DFT results

Compound; System; Method; Remark; ΔΔE_TS (covered − clean, each vs. gas phase) [eV]
the reaction HCOOH* → HCO* + OH* on Mo(110) precovered with 10.7 F per nm²; 1.12 nm² cell; rev-vdW-DF2; "this method missed its lab check on clean surfaces' barriers; the layer has a lower arrangement that the search missed; the barrier may be too high, as the path starts above the reactants' lowest state; the layer rearranges into a higher form than its reference, and a lower one may exist"; 0.55
reaction Ru(acac)3* → Ru(acac)2* + acac* on Ru(0001) precovered with 1.3 acac per nm²; 1.59 nm² cell, acac: acetylacetonate; RPBE//rev-vdW-DF2; "the barrier may be too high, as the path starts above the reactants' lowest state; DFT didn't follow the whole path; the clean surface's value is doubtful"; 1.67